Within optB88-vdW//rev-vdW-DF2, SiH3Cl* → SiH3* + Cl* on Ni/Si-terminated NiSi(111) with 1.3 iPr-amd per nm² (1.54 nm² cell, iPr-amd: N,N'-diisopropylacetamidinate) (remark: the same calculation in rev-vdW-DF2 missed its lab check on clean surfaces' barriers; an adsorbed state may be short-lived; only an estimate, as no saddle converged) is found to have a forward activation barrier from the adsorbed reactant of 0.39 eV.

Within optB88-vdW//rev-vdW-DF2, HfHNF* → HfHN* + F* on Hf/N-terminated HfN(100) (remark: the same calculation in rev-vdW-DF2 missed its lab check) is found to have a forward activation barrier from the adsorbed reactant of 1.15 eV.

Within optB88-vdW//rev-vdW-DF2, chd* → cyclo[CH2CHCHCHCHCH]* + H* on the (111) facet of Ir precovered with 2.9 CH2CHCH2 per square nanometre (1.03 nm² cell, chd: 1,3-cyclohexadiene) (remark: the same calculation in rev-vdW-DF2 missed its lab check on clean surfaces' barriers; the layer rearranges into a higher form than its reference, and a lower one may exist) is found to have a forward activation barrier from the adsorbed reactant of 0.75 eV and a ΔΔE_TS (covered − clean, each vs. gas phase) of 0.93 eV.

Within r2SCAN+rVV10//rev-vdW-DF2, the elementary step (CH3)3CNH2* + * → CH3C(CH2)(CH3)NH2* + H* on Co(0001) (remark: the same calculation in rev-vdW-DF2 missed its lab check) is found to have a forward activation barrier from the adsorbed reactant of 0.93 eV and an apparent activation energy relative to the gas-phase reactant of -0.35 eV.

Within RPBE//rev-vdW-DF2, the reaction AlH(CH3)Cl* → AlH(CH3)* + Cl* on Al/Cu-terminated θ-CuAl2(101) is found to have a forward activation barrier from the adsorbed reactant of 0.11 eV and an apparent activation energy relative to the gas-phase reactant of -0.68 eV.

Within r2SCAN+rVV10//rev-vdW-DF2, HCl(ads) → Cl(ads) + H(ads) on Al3Ta(110) (Al termination) with 8.6 Cl nm⁻² preadsorbed (A = 1.4 nm²) (remark: the same calculation in rev-vdW-DF2 missed its lab check on clean surfaces' barriers; the surface itself rearranges; the layer has a lower arrangement that the search missed; may include a further rebuilding of the surface) is found to have a forward activation barrier from the adsorbed reactant of 0.77 eV.

Within rev-vdW-DF2, the reaction CH3CH2I* → CH3CHI* + H* on Mo(110) precovered with 2.3 acac per nm² (1.75 nm² cell, acac: acetylacetonate) (remark: this method missed its lab check on clean surfaces' barriers; the layer has a lower arrangement that the search missed) is found to have a forward activation barrier from the adsorbed reactant of 0.98 eV.

the decomposition of SiHCl3* to SiHCl2* + Cl* over silicon-terminated NbSi2(10-12) with preadsorbed niobium (16.9 atoms/nm²) (A = 1.53 nm²) was studied in r2SCAN+rVV10//rev-vdW-DF2 (remark: the same calculation in rev-vdW-DF2 missed its lab check on clean surfaces' barriers; the surface itself rearranges; the layer rearranges into a lower form than its reference; an adsorbed state may be short-lived; it may split as it lands; counts from the reactant's rearranged layer; the layer is metastable; the path may rise further; only an estimate, as no saddle converged; a reactant or product has no intact minimum), where its forward activation barrier from the adsorbed reactant equals 0.23 eV.

the elementary step NH2N* + * → NHN* + H* on Rh(100) was studied in optB88-vdW//rev-vdW-DF2 (remark: the same calculation in rev-vdW-DF2 missed its lab check), where its forward activation barrier from the adsorbed reactant equals 0.76 eV.

the surface reaction RuF5* → RuF4* + F* on aluminum-terminated RuAl(100) precovered with 2.8 CH3CH(CH2)CH3/nm² (A = 1.07 nm²) was studied in RPBE//rev-vdW-DF2 (remark: it may split as it lands), where its forward activation barrier from the adsorbed reactant equals 0.76 eV.

Within RPBE//rev-vdW-DF2, the reaction Co(tmeda)Cl2* → Co(CH3N(CH2)CH2CH2N(CH3)CH3)Cl2* + H* on Co/Si-terminated CoSi(100) precovered with 14.1 Si per nm² (1.56 nm² cell, tmeda: tetramethylethylenediamine) (remark: the surface itself rearranges; an adsorbed state may be short-lived) is found to have a forward activation barrier from the adsorbed reactant of 1.30 eV.

the reaction Ru(cyclo[CCHCHCHCHCH])(chd)* → Ru(chd)* + cyclo[CCHCHCHCHCH]* on Ru(0001) precovered with 7.5 CO per nm² (1.59 nm² cell, chd: 1,3-cyclohexadiene) was studied in rev-vdW-DF2 (remark: this method missed its lab check on clean surfaces' barriers; an adsorbate's ring lies on the surface, and has nearly left its metal), where its forward activation barrier from the adsorbed reactant equals 0.56 eV.

Within rev-vdW-DF2, CH2CNH* → CH2CN* + H* on Co/Si-terminated CoSi2(110) (remark: this method missed its lab check) is found to have a forward activation barrier from the adsorbed reactant of 1.26 eV and an apparent activation energy relative to the gas-phase reactant of -1.16 eV.

Within optB88-vdW//rev-vdW-DF2, the reaction W(CH3)6* → W(CH3)5* + CH3* on Si-terminated tetragonal WSi2(112) precovered with 4.8 CH3 per nm² (A = 1.24 nm²) (remark: the same calculation in rev-vdW-DF2 missed its lab check on clean surfaces' barriers; the layer rearranges into a higher form than its reference, and a lower one may exist) is found to have a forward activation barrier from the adsorbed reactant of 1.07 eV, an apparent activation energy relative to the gas-phase reactant of 0.57 eV and a ΔΔE_TS (covered − clean, each vs. gas phase) of 1.13 eV.

Within optB88-vdW//rev-vdW-DF2, the reaction SiH3Cl* → SiH2Cl* + H* on Ni-terminated δ-Ni2Si(100) (axes b < a < c) precovered with 5.7 Cl per nm² (A = 1.05 nm²) (remark: the same calculation in rev-vdW-DF2 missed its lab check on clean surfaces' barriers; the layer rearranges into a higher form than its reference, and a lower one may exist; the barrier may be too high, as the path starts above the reactants' lowest state) is found to have a forward activation barrier from the adsorbed reactant of 0.38 eV.

dissociation of adsorbed Zr(C2H5)F3 into Zr(C2H4)F3* and H* on Al-terminated ZrAl3(110) (D0₂₃ structure) was studied in optB88-vdW//rev-vdW-DF2 (remark: the same calculation in rev-vdW-DF2 missed its lab check; the barrier may be too low, as DFT didn't follow the whole path), where its forward activation barrier from the adsorbed reactant equals 0.57 eV.

Within r2SCAN+rVV10//rev-vdW-DF2, the decomposition of Si3H8* to SiH3SiH2SiH2* + H* over silicon-terminated Mo3Si(110) with preadsorbed chlorine (8.9 atoms/nm²) (A = 1.35 nm²) (remark: the same calculation in rev-vdW-DF2 missed its lab check on clean surfaces' barriers; the barrier may be too high, as the path starts above the reactants' lowest state; the saddle has no imaginary mode on a rigid slab; the layer rearranges into a higher form than its reference, and a lower one may exist; the barrier may be too low, as DFT didn't follow the whole path) is found to have a forward activation barrier from the adsorbed reactant of 1.66 eV and an apparent activation energy relative to the gas-phase reactant of 1.20 eV.

Within RPBE//rev-vdW-DF2, the reaction Mo(PF3)6* → Mo(PF3)5* + PF3* on Si-terminated tetragonal MoSi2(112) precovered with 1.8 PF3 per nm² (A = 1.65 nm²) (remark: the layer rearranges into a lower form than its reference; counts from the reactant's rearranged layer; the reactant is unbound in this method, so this means little) is found to have a forward activation barrier from the adsorbed reactant of 1.58 eV.

Within rev-vdW-DF2, the reaction Al(EtCp)(CH3)* → Al(EtCp)* + CH3* on Al-terminated Ni2Al3(10-11) (remark: this method missed its lab check; an adsorbate's ring lies on the surface, and has nearly left its metal; the barrier may be too low, as DFT didn't follow the whole path) is found to have a forward activation barrier from the adsorbed reactant of 0.38 eV.

Within r2SCAN+rVV10//rev-vdW-DF2, Ti(CH3)* → Ti(CH2)* + H* on Si/Ti-terminated Ti5Si3(0001) (remark: the same calculation in rev-vdW-DF2 missed its lab check; run without spin, with rev-vdW-DF2's change with spin added; the program warned about an electronic state) is found to have a forward activation barrier from the adsorbed reactant of 0.81 eV.

Within r2SCAN+rVV10//rev-vdW-DF2, SiH3SiH2* → SiH3* + SiH2* on HfSi(210) (Si-term., b < c < a) (remark: the same calculation in rev-vdW-DF2 missed its lab check; an adsorbate has partly split) is found to have a forward activation barrier from the adsorbed reactant of 0.88 eV.

the reaction Al(CH3CH(CH2)CH3)3* → Al(CH3CH(CH2)CH3)2* + CH3CH(CH2)CH3* on Al/Sc-terminated Al3Sc(111) precovered with 2.0 (MeCp) per nm² (A = 2.03 nm²) was studied in rev-vdW-DF2 (remark: this method missed its lab check on clean surfaces' barriers; the surface itself rearranges), where its forward activation barrier from the adsorbed reactant equals 0.40 eV.

Within RPBE//rev-vdW-DF2, the reaction Ti(CH3)Cp2* → TiCp2* + CH3* on Si/Ti-terminated C54-TiSi2(131) (axes a < b < c) (remark: an adsorbate's ring lies on the surface, and has nearly left its metal) is found to have a forward activation barrier from the adsorbed reactant of 0.57 eV.

splitting of Al(CH3)3Cl* into co-products Al(CH3)2Cl* and CH3* on the (111) face of nickel was studied in rev-vdW-DF2 (remark: this method missed its lab check; a bond is so stretched that an adsorbate may be little more than its pieces; only an estimate, as no saddle converged), where its forward activation barrier from the adsorbed reactant equals 0.05 eV.